Computed values

vanadium mononitride (P$\bar{6}$m2, hexagonal), Au on the vanadium site (Au$_\text{V}$), element-rich limits at μ$_i$ = μ$_i$(pure element) or where a vacancy formation energy reaches zero, other compounds neglected
functional: RPBE on r²SCAN geometries
remark: not checked against measurements
heat of solution of bulk gold at the V-rich limit: 7.20 eV
heat of solution of bulk gold at the N-rich limit: 5.25 eV

AlSc (Pm$\bar{3}$m, cubic), Mg on the Sc site (Mg$_\text{Sc}$), element-rich limits at μ$_i$ = μ$_i$(pure element) or where a vacancy formation energy reaches zero, other compounds neglected
functional: RPBE on r²SCAN geometries
remark: not checked against measurements
heat of solution of bulk magnesium at the Sc-rich limit: 0.81 eV
heat of solution of bulk magnesium at the Al-rich limit: -0.05 eV

MoSi2 (I4/mmm), Ir on Si's site, rich limits set by the pure elements or spontaneous vacancies, ignoring other compounds
functional: RPBE on r²SCAN geometries
remark: not checked against measurements; may not be converged with the cell's size
heat of solution of bulk iridium at the Mo-rich limit: 2.15 eV
heat of solution of bulk iridium at the Si-rich limit: 2.84 eV

titanium disilicide (Cmcm, orthorhombic), Mn on the Ti site (Mn$_\text{Ti}$), element-rich limits at μ$_i$ = μ$_i$(pure element) or where a vacancy formation energy reaches zero, other compounds neglected
functional: optB86b-vdW on r²SCAN geometries
remark: not checked against measurements
heat of solution of bulk manganese at the Ti-rich limit: 2.07 eV
heat of solution of bulk manganese at the Si-rich limit: 0.37 eV

molybdenum mononitride (Pnma, orthorhombic), Ta interstitial (Ta$_\text{i}$)
functional: PBEsol on r²SCAN geometries
remark: not checked against measurements; the perfect host can distort, which makes this less sure; it pushes an atom of Mo off its site
solution energy of Ta relative to bulk Ta: 7.23 eV

single interstitial Ni atom in a-La$_2$Hf$_2$O$_7$, charge q = +2, E$_F$ − E$_{VBM}$ = E$_g$/2, mean of the per-cell minimum-energy sites
functional: r²SCAN+rVV10 on r²SCAN geometries
remark: not checked against measurements; a learned potential made the glass
solution energy relative to bulk Ni: 0.99 eV
E$_{sol}$ vs. isolated Ni atom: -3.85 eV

interstitial Rh in Si-rich a-SiN:H (13 at.% H), charge q = -1, E$_F$ − E$_{VBM}$ = E$_g$/2, mean of the per-cell minimum-energy sites
functional: DD-PBE0 on r²SCAN geometries
remark: not checked against measurements; the glass is a bond-switching model
E$_{sol}$ vs. isolated Rh atom: -4.36 eV

single interstitial Y atom in a-Si$_2$N$_2$O, charge q = +3, E$_F$ − E$_{VBM}$ = E$_g$/2, mean of the per-cell minimum-energy sites
functional: HSE06 on r²SCAN geometries
remark: not checked against measurements; a learned potential made the glass; the guest binds to a flaw of the glass in some cells
E$_{sol}$ vs. isolated Y atom: -4.18 eV

rhodium silicide (Pnma, orthorhombic), Ag on the Rh site (Ag$_\text{Rh}$), element-rich limits at μ$_i$ = μ$_i$(pure element) or where a vacancy formation energy reaches zero, other compounds neglected
functional: r²SCAN
remark: not checked against measurements
heat of solution of bulk silver at the Rh-rich limit: 2.36 eV
heat of solution of bulk silver at the Si-rich limit: 0.66 eV

an extra Rh atom in amorphous Hf2Si2O5N2, charge +1, Fermi level at mid-gap, mean over cells' lowest sites
functional: HSE06 on r²SCAN geometries
remark: not checked against measurements; a learned potential made the glass
E$_{sol}$ vs. isolated Rh atom: -2.85 eV

Al$_3$Ru$_2$ (I4/mmm, tetragonal), Ga on the Al site (Ga$_\text{Al}$), lowest-energy inequivalent site
functional: RPBE on r²SCAN geometries
remark: not checked against measurements
defect formation energy of dissolved Ga, chemical potentials fixed by bulk Ga and bulk Al: 0.61 eV

single interstitial Ta atom in a-Si$_3$N$_4$, charge q = +3, E$_F$ − E$_{VBM}$ = E$_g$/2, mean of the per-cell minimum-energy sites
functional: DD-PBE0 on r²SCAN geometries
remark: not checked against measurements; a learned potential made the glass; the guest binds to a flaw of the glass in some cells
E$_{sol}$ vs. isolated Ta atom: -4.88 eV

niobium mononitride (P$\bar{6}$m2, hexagonal), Pd on the N site (Pd$_\text{N}$), element-rich limits at μ$_i$ = μ$_i$(pure element) or where a vacancy formation energy reaches zero, other compounds neglected
functional: RPBE on r²SCAN geometries
remark: not checked against measurements
heat of solution of bulk palladium at the Nb-rich limit: 6.43 eV
heat of solution of bulk palladium at the N-rich limit: 8.34 eV

GeO$_2$ (amorphous), one triplet O2 molecule, at the minimum-energy site of one simulation cell, centre 2.96 Å from the closest atom of the guest-free glass, closest contact O···O = 2.95 Å
functional: PBE0-D3(BJ) on r²SCAN+rVV10 geometries
remark: not checked against measurements; a learned potential made the glass; the search can miss sites where the gas takes an electron or reacts
incorporation energy E$_{inc}$ (free-gas reference, negative means bound): -0.18 eV

nickel monosilicide (Pnma, orthorhombic), Br interstitial (Br$_\text{i}$), Br replaces Si, displaced Si sits on a Ni site, displaced Ni goes off-lattice (lowest-energy site), 6 Ni/3 Si neighbours, Br delivered from HBr with H$_2$ evolved
functional: r²SCAN+rVV10 on rescaled r²SCAN geometries
remark: not checked against measurements; the small cell strains the interstitial, raising its energy
solution energy E$_{sol}$ excluding zero-point energy: 5.90 eV
dissolution energy with r2SCAN zero-point correction: 5.90 eV

single interstitial Ru atom in a-Y$_2$Si$_2$O$_7$, charge q = +3, E$_F$ − E$_{VBM}$ = E$_g$/2, mean of the per-cell minimum-energy sites
functional: r²SCAN+rVV10 on r²SCAN geometries
remark: not checked against measurements; a learned potential made the glass
E$_{sol}$ vs. isolated Ru atom: -2.93 eV

interstitial Rh in a bond-switching model of normal-density amorphous SiO$_2$, charge q = +3, E$_F$ − E$_{VBM}$ = E$_g$/2, mean of the per-cell minimum-energy sites
functional: r²SCAN
remark: not checked against measurements; the glass is a bond-switching model
solution energy relative to bulk Rh: 10.86 eV
E$_{sol}$ vs. isolated Rh atom: 5.45 eV

N$_3$Ta$_4$ (I4/mmm, tetragonal), Pd on the N site (Pd$_\text{N}$), ordered-vacancy NaCl-type structure, most stable of the symmetry-inequivalent sites
functional: r²SCAN
remark: not checked against measurements; the ideal crystal is unstable in this method
solution energy of Pd relative to bulk Pd and N$_2$: 6.94 eV

trinickel silicide (Pm$\bar{3}$m, cubic), Bi on the Si site (Bi$_\text{Si}$)
functional: r²SCAN
remark: not checked against measurements
defect formation energy of dissolved Bi, chemical potentials fixed by bulk Bi and bulk Si: 3.46 eV

rhenium (P6$_3$/mmc, hexagonal), F interstitial (F$_\text{i}$), lowest-energy site, F coordinated by 4 Re, F from HF with H$_2$ released
functional: RPBE on rescaled r²SCAN geometries
remark: not checked against measurements
solution energy E$_{sol}$ excluding zero-point energy: 5.18 eV
dissolution energy with r2SCAN zero-point correction: 5.17 eV

Ta5N6 (P63/mcm), interstitial Mn
functional: PBEsol on r²SCAN geometries
remark: not checked against measurements; a structure wasn't relaxed in its final electronic state; the lone guest isn't fully relaxed
solution energy of Mn relative to bulk Mn: 2.09 eV

interstitial Ag in Si-rich a-SiN:H (13 at.% H), charge q = +1, E$_F$ − E$_{VBM}$ = E$_g$/2, mean of the per-cell minimum-energy sites
functional: r²SCAN+rVV10 on r²SCAN geometries
remark: not checked against measurements; the glass is a bond-switching model
solution energy relative to bulk Ag: 1.80 eV
E$_{sol}$ vs. isolated Ag atom: -1.37 eV

W2N (I41/amd), K on W's site
functional: optB86b-vdW on r²SCAN geometries
remark: not checked against measurements; the host's order may not be its lowest
defect formation energy of dissolved K, chemical potentials fixed by bulk K and bulk W: 2.76 eV

hafnium monocarbide (Fm$\bar{3}$m, cubic), Si on the Hf site (Si$_\text{Hf}$)
functional: r²SCAN
remark: not checked against measurements
defect formation energy of dissolved Si, chemical potentials fixed by bulk Si and bulk Hf: 5.80 eV